Calculated properties

DFT-HSE06 run on Sc₂Ni₆Si, (100)-oriented slab, about 8 Å thick (on the ordered crystal's own axes) finished: density of states within about 0.2 eV of the Fermi level = 0.436 states/eV per atom
SCAN+rVV10 run on NbPd₂ (110) (I4/mmm), 4.7 Å film finished: density of states within about 0.2 eV of the Fermi level = 0.808 states/eV per atom
DFT-PBEsol run on Hf₂V₃Fe (10-10) (P6₃/mmc), 8.9 Å film finished: density of states within about 0.2 eV of the Fermi level = 1.291 states/eV per atom
DFT-PBEsol run on Ta4NbW5 (P4/mmm), (101) surface, 9.4 Å film finished: density of states within about 0.2 eV of the Fermi level = 0.817 states/eV per atom
DFT-HSE06 run on Ir4RhAl5 (P4/mmm) finished: density of states within about 0.2 eV of the Fermi level = 0.125 states/eV per atom
vdW-DF-cx run on CaMg₃Zn (P2₁/m) (remark: doubtful: it relaxed to a cell whose proportions differ from the given one's by over 8%) finished: density of states within about 0.2 eV of the Fermi level = 0.414 states/eV per atom
DFT-r2SCAN run on Pd₆Zn₂B (111) (Fm-3m), 18.3 Å film finished: density of states within about 0.2 eV of the Fermi level = 0.245 states/eV per atom
DFT-PBEsol run on Mg₂Pd (100) (I4/mcm), 6.3 Å film finished: density of states within about 0.2 eV of the Fermi level = 0.421 states/eV per atom
DFT-PBEsol run on Mg₂YAs₂, (11-20)-oriented slab, about 11 Å thick (on the ordered crystal's own axes) finished: density of states within about 0.2 eV of the Fermi level = 0.430 states/eV per atom
DFT-r2SCAN run on tungsten diarsenide (010) (Cmc2₁), 11.7 Å film finished: density of states within about 0.2 eV of the Fermi level = 0.351 states/eV per atom
DFT (LDA) run on Si2CGe (C2/m), (010) surface, 8.8 Å film finished: density of states within about 0.2 eV of the Fermi level = 0.302 states/eV per atom
BLYP run on ScHfCu (I4mm), (110) surface, 11.1 Å film finished: density of states within about 0.2 eV of the Fermi level = 1.036 states/eV per atom
DFT-HSE06 run on V2IrTe6 (C2/m) finished: density of states within about 0.2 eV of the Fermi level = 0.236 states/eV per atom, spin polarisation near the Fermi level = 15.25 %, largest spin moment on one atom = 2.218 μB
DFT-r2SCAN run on SrNi₄P₂ (100) (Cmmm), 9.7 Å film finished: density of states within about 0.2 eV of the Fermi level = 0.705 states/eV per atom
SG4 run on SrPtIn, (001) film, about 14 Å thick (on the ordered crystal's own axes) finished: density of states within about 0.2 eV of the Fermi level = 0.495 states/eV per atom
DFT-HSE06 run on Mg₂LaAs₂ (P-3m1) finished: density of states within about 0.2 eV of the Fermi level = 0.299 states/eV per atom
DFT (LDA) run on SrPtAl2 (R-3m) finished: density of states within about 0.2 eV of the Fermi level = 0.699 states/eV per atom, mean Fermi velocity = 4.196 10⁵ m/s
DFT-HSE06 run on PtPd₈Sn₂ (001) (Immm), 17.8 Å film finished: density of states within about 0.2 eV of the Fermi level = 0.368 states/eV per atom
OFR2 run on Hf₃ZrSeTe₇ (Cm), two-dimensional crystal, 2 layers finished: density of states within about 0.2 eV of the Fermi level = 0.161 states/eV per atom
BEEF-vdW run on Ta₂VMo₃ (P4/mmm) finished: density of states within about 0.2 eV of the Fermi level = 0.720 states/eV per atom
DFT-r2SCAN run on SnAsSe3 (P63mc), sheet, 2 layers finished: density of states within about 0.2 eV of the Fermi level = 0.509 states/eV per atom
DFT-r2SCAN run on Ti₃Pt₅ (P4/mmm) finished: density of states within about 0.2 eV of the Fermi level = 0.478 states/eV per atom
DFT-r2SCAN run on CrIr3 (Pm-3m), (311) surface, 5.7 Å film finished: density of states within about 0.2 eV of the Fermi level = 1.062 states/eV per atom, spin polarisation near the Fermi level = 28.54 %, largest spin moment on one atom = 3.299 μB
r2SCAN+SOC run on YZnSn₂ (P4/nmm) finished: density of states within about 0.2 eV of the Fermi level = 0.369 states/eV per atom
DFT-PBEsol run on Al₅Se₈ (001) (F-43m), 10.4 Å film finished: density of states within about 0.2 eV of the Fermi level = 0.349 states/eV per atom
LDA (VWN) run on Pt2Cu3 (P42/m) finished: density of states within about 0.2 eV of the Fermi level = 0.575 states/eV per atom
r2SCAN+rVV10 run on La₂NiAu₂ (C2/m) finished: density of states within about 0.2 eV of the Fermi level = 0.558 states/eV per atom
vdW-DF3-opt2 run on Hf₂PdCu₂ (P4/mbm) finished: density of states within about 0.2 eV of the Fermi level = 0.776 states/eV per atom
HISS run on EuAu₂Ge₂ (I4/mmm) finished: density of states within about 0.2 eV of the Fermi level = 0.247 states/eV per atom, spin polarisation near the Fermi level = 1.88 %, largest spin moment on one atom = 6.977 μB
DFT-HSE06 run on YCu₄Zn₂ (101) (I4/mmm), 3.9 Å film finished: density of states within about 0.2 eV of the Fermi level = 0.431 states/eV per atom
HISS run on Ti₄RhAg (110) (P4/mmm), 8.5 Å film finished: density of states within about 0.2 eV of the Fermi level = 0.615 states/eV per atom
DFT (LDA) run on Ba₂IrPdIn₄ (010) (Amm2), 9.0 Å film finished: density of states within about 0.2 eV of the Fermi level = 0.528 states/eV per atom